Simulation summary

At the PBEsol level, monoclinic (P21/c) Hf0.5Zr0.5O2 where Nb occupies 6.25% of the cation sites and N occupies 3.12% of the anion sites (fully relaxed Hf15Zr15Nb2O62N2 supercell, one special quasi-random structure) shows a one third of the trace of the static dielectric tensor at fixed strain of 20.1, an ε_min^S (static, smallest principal value) of 16.5, an intermediate principal clamped static permittivity ε^S of 21.1 and a maximum principal static dielectric constant, strain-clamped of 22.9. According to r2SCAN, ZrO2 in the tetragonal P42/nmc structure with Ga replacing 12.5% of the cations and F replacing 6.25% of the anions (fully relaxed Zr28Ga4O60F4 supercell, one special quasi-random structure) (remark: the same calculation in r2SCAN+rVV10 missed its lab check; the tetragonal cell is distorted, and is tetragonal only on average) has a one third of the trace of the static dielectric tensor at fixed strain of 33.3, an ε_min^S (static, smallest principal value) of 18.3, an intermediate principal clamped static permittivity ε^S of 40.3 and a maximum principal static dielectric constant, strain-clamped of 41.4. According to harmonic transition-state theory on optB88-vdW//rev-vdW-DF2, the reaction Al(N(CH3)2)F2* → Al(N(CH3)2)F* + F* on Al/Rh-terminated RhAl(110) (remark: the same calculation in rev-vdW-DF2 missed its lab check on barriers) has a base-10 logarithm of the forward reaction rate constant in s⁻¹ at 200 °C of 4.9, a base-10 logarithm of the forward reaction rate constant in s⁻¹ at 300 °C of 6.4, a base-10 logarithm of the forward reaction rate constant in s⁻¹ at 400 °C of 7.4, a common logarithm of the rate constant of the back reaction in s⁻¹ per site, at 300 °C and unit coverages of 10.9 and a log10 of the probability of reaction per surface impingement from the gas at 300 °C of 0.0. At the r2SCAN+rVV10 level, the reaction Zn* + Al(CH3)3(g) → [1 Al in Zn's place, with 1 CH3 adsorbed]* + Zn(CH3)2(g) at a top Zn atom (originally bonded to 3 O) on bare wurtzite ZnO(10-10) (1.34 nm² cell) (remark: not checked against measurements) shows an energy of reaction for the conversion of -2.71 eV. According to r2SCAN, S substituting for Ni at the coincidence interface of NiAl(110) with Ru(0001) (one solute atom per 0.93 nm², matched at 8:15 surface cells, rotated by 30°, Ru strained by -0.2% and -2.2%) (remark: not checked against measurements; an idealized interface, with no sites tried inside the Ru; the conductor would break within itself first) has a surface segregation energy of a substitutional solute from bulk NiAl onto the NiAl fracture surface (< 0 when bound) of -3.53 eV. At the HSE06 ΔSCF level, an O atom (bonded to 2 Si at 1.63 to 1.67 Å with an angle of 130°; 3.3 Å from the defect's centre; 1.1 Å into the amorphous SiO2 from the Si/SiO2 interface at the channel's lower face) at a Si dangling bond (backed by three Si) (charge 0; spin moment 1 μB; 0.6 Å into the Si from the Si/SiO2 interface at the channel's lower face) in a stack of HfO2/SiO2 on Si(001) (model 2) (remark: atoms' shifts narrowly missed their lab check; one small model of the interface; the mean of any spin-split line) shows a XPS binding-energy shift of O 1s from the same atom's defect-free value of -0.01 eV. At the rev-vdW-DF2 level, an adlayer of MoCp on Mo/N-terminated β-Mo2N(001) (in-plane cell area 1.08 nm²) shows a surface work function at 0.9 adsorbates/nm² of 3.90 eV, an average QTAIM (Bader) charge per adsorbate at 0.9 nm⁻² of 0.25 e, a surface work function at 2.8 adsorbates/nm² of 3.55 eV, an average QTAIM (Bader) charge per adsorbate at 2.8 nm⁻² of 0.00 e, a surface work function at 3.7 adsorbates/nm² of 3.50 eV and an average QTAIM (Bader) charge per adsorbate at 3.7 nm⁻² of 0.05 e. At the LAK + Boltzmann transport with a constant mean free path level, C15 Be2Ta (structure optimized with r2SCAN) (remark: not checked against measurements) shows a three-axis-averaged transverse orbital Δρ/ρ(0) at Bℓ = 100 T nm (ℓ the mean free path) of 0.83 %, a three-axis-averaged transverse orbital Δρ/ρ(0) at Bℓ = 1000 T nm (ℓ the mean free path) of 34 %, a longitudinal orbital magnetoresistance Δρ/ρ at Bℓ = 100 T nm, averaged over three axes of 0.40 % and a longitudinal orbital magnetoresistance Δρ/ρ at Bℓ = 1000 T nm, averaged over three axes of 9.8 %.